Calculated properties

Compound	Symmetry	Case	Method	Density of states within about 0.2 eV of the Fermi level [states/eV per atom]
Zr2MoB6	P6/mmm	(10-10) surface, 13.9 Å film	SG4	0.402